crystal & space group & method & modulus of rigidity [GPa] & elastic modulus [GPa] & Poisson ratio (ν) & density ρ [g/cc] & bulk modulus B [GPa] & A^U \\
\hline
MnO$_4$Pt & P2$_1$/c & r2SCAN+U & 119 & 304 & 0.28 & 8.70 & 228 & 1.4 \\